First-principles data

Compound, Space group, Theory, Remark, Result
Mg3Hg2Te5, R3m, PET-MAD-S 1.6 (machine-learned potential), without LO-TO splitting, highest-frequency Γ mode without LO–TO splitting 278 1/cm
ZrW2B2, No. 139, r2SCAN meta-GGA, -, E_form -0.36 eV/atom